bond-breaking step that turns adsorbed CH₃OH into adsorbed CH₂OH plus hydrogen adatom on Co/Si-terminated CoSi(100) by r2SCAN+rVV10//rev-vdW-DF2 (remark: not checked against measurements; the slab's lower magnetic state isn't used) -> ΔE_rxn (species adsorbed separately) 0.33 eV
monoclinic HfO2 [P21/c], interstitial Ta, net spin 1 μB at charge 0 and 0 μB at charge -1 by DD-r2SCAN (remark: such values missed their lab check) -> vertical transition energy for radiative electron capture, initial charge state 0 0.35 eV, vertical defect-to-conduction-band transition energy, initial charge -1 1.62 eV
reaction AlH3(N(CH3)3)* → AlH2(N(CH3)3)* + H* on Ir(111) precovered with 11.6 Al per nm², 1.03 nm² cell by r2SCAN+rVV10//rev-vdW-DF2 (remark: the same calculation in rev-vdW-DF2 missed its lab check on clean surfaces' barriers; the surface itself rearranges; the search may have missed a lower arrangement of the layer; no saddle, as the path falls straight to the products) -> apparent barrier along the proposed path, referenced to the gas-phase reactant -1.67 eV
diamond-cubic germanium, complex formed by nitrogen at a substitutional site and silicon at a substitutional site, net spin 0 μB at charge +1 and 1 μB at charge 0 by HISS (remark: such values missed their lab check) -> vertical transition energy for radiative electron capture, initial charge state +1 0.51 eV, vertical valence-band-to-defect transition energy, initial charge +1 0.55 eV
aqueous equilibrium [Sn(H2O)6]⁴⁺ + F⁻ ⇌ [SnF(H2O)5]³⁺ + H2O by LC-ωPBE-D3(BJ)/SMD//B3LYP-D4 with no outer waters (remark: the same calculation in ωB97M-V/SMD missed its lab check; the method's mean absolute error on like measurements is 8.8 log units) -> log stability constant (log₁₀ K) at 25 °C 31.4
cobalt disilicide(111) [Fm3̄m, No. 225], outer planes as cut: Co/Si/Si/Co at depths of 0.0/0.8/2.3/3.1 Å by RPBE//rev-vdW-DF2 (remark: not checked against measurements) -> surface energy per unit area (at mid-range chemical potentials) 2.61 J m⁻²
tantalum hemicarbide [P3̄m1, No. 164], Ni dissolved, rich limits set by the pure elements or spontaneous vacancies, ignoring other compounds by RPBE on r2SCAN geometries (remark: the same calculation in r2SCAN missed its lab check) -> equilibrium Ea for Ta-vacancy-assisted diffusion from the ground-state site, Ta-rich 7.51 eV, activation energy for Ta-vacancy-mediated diffusion at equilibrium under C-rich conditions, referenced to the most stable site 6.52 eV
zb-AlN:Ca,Si with Ca on 8.33% and Si on 8.33% of cation sites, stress-free, one quasi-random Al40Ca4Si4N48 cell by r2SCAN+rVV10 -> ECN(N) 3.7, mean bond length around N 1.885 Å
a-SiO₂ with 4.1 F/nm², reaction aniline → NHPh* + H* (by N-H scission, opening one of the surface's Si-O bonds), 1.45 nm² cell by optB88-vdW//r2SCAN+rVV10 (remark: not checked against measurements; one patch of a glass that a learned potential made; the slab has a lower form) -> reaction energy before product desorption, relative to the separated reactants -0.43 eV
boron nitride [F4̄3m, No. 216], Ge_B at the (111) CTB, a rotation twin, charge +1 by DFT (r2SCAN) (remark: not checked against measurements) -> dopant segregation energy at the site closest to the fault plane, taken from the side of the polar fault with the lower dopant energy, negative values meaning segregation is favored -0.100 eV, minimum segregation energy over sites near the planar fault, for the side of the polar fault on which the defect has the lower energy, negative if bound to the fault -0.140 eV
amorphous InGaZnO4 of low density (5.24 g/cm³), In atom (bonded to 5 O at 2.05 to 2.23 Å), defect-free, quenched sample 3 by LAK on r2SCAN geometries (remark: such values missed their lab check, which had only other elements; a learned potential made the glass) -> ¹¹⁵In NMR quadrupolar coupling parameter C_Q -263 MHz
interstitial H at the NiAl(110)/Ta-terminated WC-type TaN(0001) interface, one solute atom per 1.51 nm², matched at 13:20 surface cells, rotated by 16.1°, TaN strained by 1.5% and -0.6% by DFT (r2SCAN) (remark: this method missed its lab check; an idealized interface, with no sites tried inside the TaN; the host has moments that may be an artifact; the conductor would break within itself first) -> Rice-Wang embrittlement energy per solute atom, signed negative for embrittlers and positive for cohesion enhancers, solute ending up on the NiAl fracture surface -0.31 eV, areal change in work of separation caused by the solute (negative if embrittling), solute on the NiAl fracture surface -0.03 J m⁻²
F-containing a-Al₂O₃ with 0.9 HF/nm² adsorbed (rearranged structure), 1.11 nm² cell by r2SCAN+rVV10 (remark: a rebuilt layer, which a real surface needn't reach; from a provisional projection; one patch of a glass that a learned potential made) -> arithmetic mean of the H-O ICOHP over added H atoms bonded to 1 O -9.12 eV, mean hydrogen–oxygen bond order (ICOBI) for added hydrogen bound to 1 O 0.73
β-Si3N4(0001) with 6.0 Si-H and 6.0 NH per nm², reaction Si-H* + HfCl4 → Si-Cl* + HfHCl3, 1.50 nm² cell by ωB97M-V//r2SCAN+rVV10 (remark: r2SCAN+rVV10 missed its lab check on barriers) -> energy barrier with respect to the adsorbed state 1.61 eV, transition-state energy relative to the separated reactants 0.87 eV
CH3NH adsorbed on Al/Ir-terminated IrAl(110) by r2SCAN+rVV10//rev-vdW-DF2 (remark: the same calculation in rev-vdW-DF2 missed its lab check) -> formation energy relative to CH₄(g), NH₃(g) and H₂(g) 0.42 eV
HBr-induced splitting of Ga(OH)₂(H₂O)-PH₂ (GaP model cluster) at its Ga–P bond under aqueous conditions, 3 further explicit waters, etchant at 1 mol/L, its parts already together, a path on which the metal first binds the new group by ωB97M-V/C-PCM//B3LYP-D4 (remark: this method missed its lab check; in ωB97M-V/SMD it lies below a neighboring minimum, so is no barrier from that side; includes the metal's uptake of water; the metal may hold too few waters) -> Gibbs free energy of TS3 (Ga-P bond cleavage) relative to the separated reactants at 25 °C -42.6 kJ/mol